{"compound": "amorphous gallium zinc oxide with an atomic Ga:Zn ratio of 1:5", "system": "non-defective", "method": "HSE06 ΔSCF on r²SCAN geometries", "remark": "such values missed their lab check; a learned potential made the glass", "change in the mean binding-energy difference O 1s less Zn 2p (relative to crystalline ZnO, highest of 7 quenched samples) [eV]": -0.12, "scatter (1σ) of the change in the mean binding-energy difference O 1s less Zn 2p (over 7 quenched samples) [eV]": 0.1}